Simulation summary

| Crystal | Space group | Functional | Remark | Maximum zone-center phonon frequency (no LO-TO splitting) [1/cm] |
|---|---|---|---|---|
| NbLa2MgO6 | R-3 | SevenNet-0 (machine-learned potential) | without LO-TO splitting | 634 |
| BiRh6Mg5 | Cmmm | DFT (PBEsol) | without LO-TO splitting | 329 |
| Ti5CN4 | I4/mmm | PET-MAD-S 1.6 (machine-learned potential) | without LO-TO splitting | 603 |
| SnFrAs | P6_3mc | DFT (PBEsol) | without LO-TO splitting | 201 |
| Pb4MgS4Se | Imm2 | PET-MAD-S 1.6 (machine-learned potential) | without LO-TO splitting | 272 |
| PdPt3S8 | R-3m | PET-MAD-S 1.6+D3(BJ) (machine-learned potential) | without LO-TO splitting | 353 |
| AlCrTi4C2 | P-6m2 | MACE-MPA-0 (machine-learned potential) | without LO-TO splitting | 561 |
| Co6Ti7 | R-3m | DFT (PBEsol) | without LO-TO splitting | 350 |
| ScZr3Cu4 | P4/mmm | SevenNet-0 (machine-learned potential) | without LO-TO splitting | 166 |
| Hf6Zr2N | Fm-3m | MACE-MPA-0 (machine-learned potential) | without LO-TO splitting | 458 |
| AlMoTi2 | P4/mmm | DFT (PBEsol) | without LO-TO splitting | 316 |
| InAg4Au | C2/m | DFT (PBEsol) | without LO-TO splitting | 162 |
| GaAl2As3 | Pmn21 | DFT (PBEsol) | without LO-TO splitting | 373 |
| Al2GaIn2As5 | C2 | DFT (PBEsol) | without LO-TO splitting | 345 |
| ZnRhRuV | F-43m | MACE-MPA-0 (machine-learned potential) | without LO-TO splitting | 226 |
| NiVO4 | C2/c | DFT (PBEsol) | without LO-TO splitting | 902 |